Q: What does PBEsol give for rutile-type TiO2 with 1 Hf substituted for Ti per 8 formula units (stress-free, space group C2/m, the ideal rutile cell's axes a ≤ b, single domain at 0 K and fixed strain) (remark: the same calculation in r2SCAN+rVV10 missed its lab check; undoped rutile TiO2 comes out much too soft)?
A: The large-signal ε_r (E ∥ c, ±1 MV/cm) is 251, the electric-field-induced polarisation in the c direction at 1 MV/cm is 22.13 μC/cm² and the c-axis energy storage density (ESD) at 1 MV/cm is 9.90 J/cm³.

Q: What does r2SCAN on HSE06 geometries give for a pair made of an interstitial H atom and interstitial O in InGaZnO4 (P2/m, #10) (Ga and Zn ordered in rows, charge 0, spin 1/2, about C1 symmetry, nucleus: In with 6 O at 2.16 to 2.24 Å, 5.07 Å from the atom with the most spin) (remark: this charge is never the stable one; the isotropic part lacks core polarization)?
A: The isotropic part of the ¹¹⁵In hyperfine interaction is -6.59 MHz and the anisotropic ¹¹⁵In hyperfine interaction constant b (A∥ = a + 2b) is -0.13 MHz.